Simulation summary

| compound | case | method | mean biaxial stress (tension positive) [GPa] |
|---|---|---|---|
| HfO2:Sc (6.25 cat%) in the monoclinic P21/c phase with compensating V_O on 1.56% of sites | εxx = εyy = +1% referred to the polar phase's (111) plane, this phase's own lowest-energy orientation, one SQS realization, Hf30Sc2O63 | r2SCAN+rVV10 | -5.9 |